rhombohedral ordered Ga₀.₇₅Al₀.₂₅As₀.₂₅Sb₀.₇₅ [R3m] / DFT (r2SCAN) / enthalpy of formation -0.27 eV atom⁻¹
tetragonal VNb₂Mn₃ [I4/mmm] / BEEF-vdW / enthalpy of formation -0.17 eV atom⁻¹
orthorhombic Ag₂NiGeSe₄ [Pmn2₁] / optB88-vdW (remark: doubtful: it includes the strain energy of another functional's geometry) / enthalpy of formation -0.11 eV atom⁻¹
cubic HfMnCoSn [F-43m] / PET-OMat-S (machine-learned potential) / enthalpy of formation -0.23 eV atom⁻¹